{"compound": "FeTaSc", "space_group": "Fmmm, No. 69", "system": "(110) surface, 4.5 Å film", "method": "PBEsol", "remark": "doubtful", "surface energy γ [J m⁻²]": 2.2}
{"compound": "HfGeO₄", "space_group": "Cmmm, No. 65", "system": "(100) surface, 6.5 Å film", "method": "vdW-DF2", "remark": "doubtful: it includes the strain energy of another functional's geometry", "surface energy γ [J m⁻²]": 0.6}
{"compound": "HInO2", "space_group": "Pmn21", "system": "(100) surface, 6.6 Å film", "method": "MACE-MPA-0 (machine-learned potential)", "surface energy γ [J m⁻²]": 1.1}
{"compound": "PdSe₂", "space_group": "Pa3̄, No. 205", "system": "(001) surface, 9.2 Å film", "method": "RPBE", "remark": "doubtful: it includes the strain energy of another functional's geometry", "surface energy γ [J m⁻²]": -0.2}
{"compound": "IrTiSi₂", "space_group": "Pmc2₁, No. 26", "system": "(010) surface, 9.3 Å film", "method": "MACE-MPA-0 (machine-learned potential)", "surface energy γ [J m⁻²]": 1.6}
{"compound": "SnCuAg₂", "space_group": "Pmn2₁, No. 31", "system": "(100) surface, 4.6 Å film", "method": "PBEsol", "surface energy γ [J m⁻²]": 0.8}
{"compound": "fergusonite NbYO₄", "system": "(010) surface, 10.9 Å film", "method": "r2SCAN", "surface energy γ [J m⁻²]": 1.3}
{"compound": "hexagonal FeGe", "space_group": "P6/mmm", "system": "(10-10) surface, 7.2 Å film", "method": "PBE", "surface energy γ [J m⁻²]": 1.3}
{"compound": "TaSi₂", "space_group": "I4/mmm, No. 139", "system": "(001) surface, 16.3 Å film", "method": "revPBE", "remark": "doubtful: it includes the strain energy of another functional's geometry", "surface energy γ [J m⁻²]": 1.9}
{"compound": "AlGaSb₂", "space_group": "P3m1, No. 156", "system": "(112̄0) surface, 4.4 Å film", "method": "SevenNet-l3i5 (machine-learned potential)", "surface energy γ [J m⁻²]": 0.4}
{"compound": "lautite (CuAsS)", "space_group": "Pnma", "system": "(001) surface, 5.4 Å film", "method": "PBE+D4", "remark": "doubtful: it includes the strain energy of another functional's geometry", "surface energy γ [J m⁻²]": 1.1}
{"compound": "Sc2SnO5", "space_group": "Cmcm", "system": "(001) surface, 5.2 Å film", "method": "rigid-ion Morse (force field)", "surface energy γ [J m⁻²]": 1.5}